DFT results

r2SCAN meta-GGA gives orthorhombic CoLa₃ (Cmcm, orthorhombic) a magnetization of 0.041 T and a spin polarization at the Fermi level of 2 %.
r2SCAN shifted to the HSE06 gap predicts that Ca2RuP4 (Pbca) has a n(0) of 3.58, an ε_inf of 12.8, a 589 nm refractive index of 3.75, a long-wavelength refractive-index anisotropy of 0.343, an optical birefringence at 589 nm of 0.636 and a direct absorption onset at α = 1 μm⁻¹ of 1.21 eV.
r2SCAN+U predicts that Tutton's salt Tl₂Co(SO₄)₂·6H₂O has a Tl 6s electron count per atom (filled states) of 2.0, a centre of gravity of the occupied Tl 6s states with respect to the top of the valence band of -2.72 eV, a Tl 6p electron count per atom (filled states) of 0.4, a centre of gravity of the occupied Tl 6p states with respect to the top of the valence band of -3.44 eV, a Co 3d electron count per atom (filled states) of 7.2 and a centre of gravity of the occupied Co 3d states with respect to the top of the valence band of -1.93 eV.
r2SCAN+rVV10 predicts that triclinic C₂H₇GdO₈S (P1̄, triclinic) has a C 2p electron count per atom (filled states) of 2.4, a centre of gravity of the occupied C 2p states with respect to the top of the valence band of -4.16 eV, an O 2p electron count per atom (filled states) of 4.8, a centre of gravity of the occupied O 2p states with respect to the top of the valence band of -2.88 eV, a S 3p electron count per atom (filled states) of 1.2 and a centre of gravity of the occupied S 3p states with respect to the top of the valence band of -5.83 eV.
r2SCAN meta-GGA predicts that La2RuGa6 (Fm-3m) has a B_0 of 93 GPa.
r2SCAN meta-GGA gives orthorhombic Cu₅SrP₃ (Cmcm, orthorhombic) a wavelength of the reflectance dip of 670 nm and a R at the reflectance dip of 33 %.
r2SCAN meta-GGA predicts that tetragonal SnInPd₂Sr (P4/nmm, tetragonal) has a main component V_zz of the EFG tensor at Sr of 1.34 ×10²¹ V/m², a Sr quadrupolar asymmetry parameter η_Q of 0.00, a Sr NQCC (absolute value) of 9.92 MHz, a maximum strontium nuclear quadrupole resonance (NQR) frequency of 1.65 MHz, a main component V_zz of the EFG tensor at In of -1.57 ×10²¹ V/m² and an In quadrupolar asymmetry parameter η_Q of 0.00.
r2SCAN meta-GGA gives tetragonal ordered BaPt₂Sn₀.₅Ge₁.₅ (P4̄m2, tetragonal) a density of 10.7 g/cm^3.